amorphous In-Ga-Zn oxide (In:Ga:Zn = 5:1:3), In atom (bonded to 6 O; 2.57 Å from the defect) at interstitial H (charge +1; as a hydroxyl; nearest metals Zn at 2.3 Å, Zn at 2.6 Å, In at 2.6 Å, In at 2.6 Å and Ga at 2.8 Å) by HSE06 on r2SCAN geometries (remark: such values missed their lab check, which had only other elements; a learned potential made the glass) → quadrupole coupling C_Q of ¹¹⁵In -167 MHz
amorphous InGaZnO4 of low density (5.53 g/cm³), Ga atom (bonded to 4 O; 3.32 Å from the defect) at an O vacancy (charge +2; the missing O was bonded to 1 In, 2 Ga and 1 Zn; nearest metals In at 2.4 Å, Ga at 2.5 Å, Zn at 2.5 Å, Ga at 2.7 Å and Ga at 3.3 Å) by HSE06 on r2SCAN geometries (remark: such values missed their lab check; a learned potential made the glass) → quadrupole coupling C_Q of ⁷¹Ga -15.7 MHz